Simulation summary

* ordered AlP0.2As0.8 (R-3m, no. 166), [0001] axis strained uniaxially by +2.4%: r²SCAN cell length a 3.654 Å, c-axis lattice parameter 46.56 Å, mass density 4.308 g/cm3, average nearest-neighbour interatomic distance 2.602 Å, shortest bond length from As to its first coordination sphere 2.618 Å, longest As bond length in the first coordination shell 2.658 Å